Computed values

1. Mo at the Σ5 (210)[001] symmetric tilt grain boundary in fcc Ir, substituting for Ir 1.2 Å from the boundary plane, one solute atom per 0.83 nm²: DFT-r2SCAN (remark: this method missed its lab check) energy change on moving the solute from a substitutional site in bulk Ir to the segregation site 0.16 eV